Simulation summary

hafnium silicate (HfSiO4) [I4_1/amd], Nb(Hf) | DD-RSH-CAM | d_min(Nb–O), q = +1 2.04 Å | off-centre displacement of the Nb atom at charge +1 0.00 Å | d_min(Nb–O), q = 0 2.13 Å | off-centre displacement of the Nb atom at charge 0 0.00 Å | d_min(Nb–O), q = -1 2.11 Å | off-centre displacement of the Nb atom at charge -1 0.18 Å